Relaxed structures from a DFT study of Zn on Ga's site next to interstitial Li in Ga2O3 (C2/m); on the Ga site with 4 O at a mean 1.84 Å

They can include metastable forms, forms that only their symmetry keeps from distorting, and reference structures, such as a clean host or a free molecule. Many lattices were held, and may come from another functional. Learned potentials proposed many of the starting structures, and made any amorphous part.

A supercell with the defect (67 Ga, 1 Li, 102 O and 1 Zn atoms, charge +2, net moment 2 μB), relaxed in HSE06:
171
Lattice="-3.3507 -4.5598 -11.2842 -1.3888 -12.1593 5.641 -10.8679 6.0797 -5.6454" pbc="T T T"
Ga -13.571 1.524 -15.257
Ga -13.451 -1.496 -15.249
O -13.04 -4.553 -13.483
O -13.03 -1.506 -13.478
O -13.047 1.536 -13.502
Ga -10.168 -3.041 -12.95
Ga -10.188 -0.007 -12.959
O -9.188 -1.515 -12.666
O -9.187 -4.564 -12.642
Ga -13.423 -6.064 -12.349
Ga -13.383 -3.032 -12.324
Ga -13.395 0.012 -12.333
O -11.551 -6.076 -11.658
O -11.513 0.009 -11.656
O -5.396 -4.566 -11.647
O -11.503 -3.041 -11.645
O -13.622 -7.607 -10.921
O -7.405 -6.106 -10.909
O -13.57 -4.56 -10.925
O -7.447 -3.041 -10.927
O -13.562 -1.517 -10.925
Ga -11.785 -10.67 -10.307
Ga -11.789 -7.569 -10.303
Ga -11.674 -1.526 -10.251
Ga -5.539 -6.076 -10.244
Ga -11.679 -4.55 -10.24
Ga -5.584 -3.039 -10.234
Ga -11.694 1.512 -10.244
O -9.784 -7.543 -10.052
O -3.649 -6.102 -9.888
O -9.761 -4.552 -9.913
O -9.767 -1.514 -9.912
O -9.777 1.521 -9.937
Ga -8.733 -6.036 -9.629
Ga -8.779 -3.028 -9.618
Ga -8.786 0.006 -9.619
Zn -7.391 -9.111 -9.174
O -11.999 -12.155 -9.103
O -11.851 -9.12 -9.095
O -5.898 -7.677 -9.077
O -12.004 -6.089 -9.094
O -5.913 -4.58 -9.077
O -12.022 -3.04 -9.08
O -5.911 -1.514 -9.083
O -12.018 -0.007 -9.096
O -12.03 3.037 -9.094
Li -9.887 -9.123 -9.027
O -8.352 -12.123 -7.864
O -8.316 -0.004 -7.851
O -8.514 -9.116 -7.764
O -8.35 -6.117 -7.85
O -8.297 -3.061 -7.848
Ga -11.475 -0.032 -7.361
Ga -11.494 3.053 -7.359
Ga -5.462 -13.669 -7.311
Ga -5.404 -10.629 -7.285
Ga -5.398 -7.59 -7.276
Ga -11.585 -6.077 -7.31
Ga -5.459 -4.559 -7.301
Ga -11.553 -3.052 -7.31
Ga -5.445 -1.516 -7.309
Ga -11.65 -9.12 -7.247
O -10.601 -10.626 -7.083
O -10.603 -7.612 -7.074
O -4.455 -12.158 -7.032
O -4.42 -9.112 -7.01
O -4.44 -6.065 -7.025
O -10.574 -4.576 -7.016
O -4.468 -3.044 -7.018
O -10.532 -1.555 -7.021
O -10.552 1.515 -7.018
O -10.563 4.586 -7.033
Ga -8.671 -13.678 -6.706
Ga -8.669 -4.566 -6.688
Ga -2.573 -3.038 -6.686
Ga -8.631 -1.536 -6.694
Ga -8.636 1.512 -6.687
Ga -8.7 -10.65 -6.621
Ga -8.701 -7.587 -6.61
O -6.8 -13.659 -6.016
O -6.781 -10.619 -6.024
O -12.951 -9.119 -5.987
O -6.777 -7.608 -6.011
O -12.915 -6.085 -6.011
O -6.786 -4.583 -5.989
O -6.768 -1.532 -5.996
O -6.759 1.522 -6.01
O -8.842 -12.142 -5.287
O -8.837 -6.086 -5.264
O -2.712 -4.565 -5.291
O -8.821 -3.06 -5.263
O -2.718 -1.521 -5.282
O -8.795 -0.017 -5.285
O -8.808 3.048 -5.288
O -8.839 -9.109 -5.237
Ga -6.947 -12.154 -4.596
Ga -6.931 -9.114 -4.586
Ga -13.095 -7.588 -4.596
Ga -6.935 -6.078 -4.581
Ga -6.945 -3.05 -4.579
Ga -6.92 -0.01 -4.593
Ga -6.92 3.025 -4.609
O -5.071 -15.2 -4.271
O -5.044 -12.149 -4.281
O -5.023 -9.118 -4.271
O -11.175 -7.6 -4.296
O -5.034 -6.094 -4.263
O -11.175 -4.555 -4.273
O -5.043 -3.044 -4.255
O -11.149 -1.503 -4.256
O -5.023 -0.007 -4.267
O -11.051 1.521 -4.266
Ga -4.094 -13.678 -3.973
Ga -4.04 -10.639 -3.984
Ga -10.192 -9.118 -3.969
Ga -4.031 -7.604 -3.981
Ga -10.198 -6.079 -3.98
Ga -4.056 -4.567 -4.007
Ga -10.178 -3.043 -3.985
Ga -4.048 -1.53 -3.978
Ga -10.098 -0.021 -3.972
O -7.28 -10.634 -3.441
O -7.257 -7.585 -3.42
O -7.228 -4.567 -3.382
O -7.264 -1.534 -3.415
O -7.275 1.516 -3.441
O -3.577 -13.691 -2.215
O -3.574 -10.644 -2.213
O -9.723 -9.125 -2.208
O -3.614 -7.579 -2.195
O -9.724 -6.074 -2.213
O -3.635 -4.563 -2.234
O -9.727 -3.034 -2.209
O -3.623 -1.545 -2.192
O -3.581 1.52 -2.211
Ga -6.81 -10.64 -1.671
Ga -6.826 -7.611 -1.649
Ga -6.842 -4.562 -1.597
Ga -6.838 -1.509 -1.643
O -5.833 -12.165 -1.383
O -5.827 -9.118 -1.365
O -11.997 -4.549 -1.384
Ga -3.928 -12.162 -1.054
Ga -3.911 -9.125 -1.062
Ga -10.061 -7.606 -1.071
O -5.883 -6.085 -1.144
Ga -10.102 -4.555 -1.08
O -5.89 -3.036 -1.143
Ga -3.924 0.001 -1.056
Ga -3.894 -6.065 -1.041
Ga -3.903 -3.061 -1.038
O -2.027 -9.116 -0.371
O -8.194 -7.601 -0.386
O -1.934 -6.121 -0.403
O -8.226 -4.56 -0.361
O -1.945 -3.005 -0.397
O -3.906 -4.563 0.246
O -4.086 -10.632 0.353
O -4.042 -7.575 0.366
O -10.27 -6.07 0.365
Ga -1.931 -4.564 0.775
Ga -2.213 -10.634 1.044
Ga -2.171 -7.606 1.031
O -6.43 -6.137 1.221
O -6.4 -9.127 1.36
Ga -5.373 -7.64 1.641
Ga -5.42 -10.653 1.653
O -2.567 -12.154 2.203
O -2.557 -9.097 2.197
O -2.542 -5.996 2.196
Ga -2.105 -12.151 3.975
